Computed values

Within RPBE//rev-vdW-DF2, the elementary step CH3C(C)CH* + * → CH3C(C)C* + H* on Ru(10-15) is found to have an activation barrier from the adsorbed reactant of 1.33 eV. dissociation of adsorbed Mo(CH2CCH2) into Mo* and CH2CCH2* on Mo(111) was studied in rev-vdW-DF2 (remark: this method missed its lab check; the saddle has no imaginary mode on a rigid slab), where its activation barrier from the adsorbed reactant equals 0.68 eV.